Calculated properties

Crystal & Space group & Theory & Average distance from the Mo site to its 6 nearest neighbors [Å] \\
\hline
NbMoTiVO8 & Cm & LDA & 1.968 \\
Mo₄S₇Se & Cm, monoclinic & PBE+D3(BJ) & 2.415 \\